Computed values

DFT-HSE06 run on KOH·4H₂O (P2₁/c), (1 1 1̄) surface, terminated by O over KH₃, from the bulk band edges finished: valence band maximum below the vacuum level = 7.4 eV